r²SCAN+rVV10 gives Sb5Se8 (F-43m) a density of 5.10 g/cm³, an energy above competing phases of 93 meV/atom, a cohesive energy of 2.92 eV/atom and a states at Fermi level of 0.43 per eV per atom.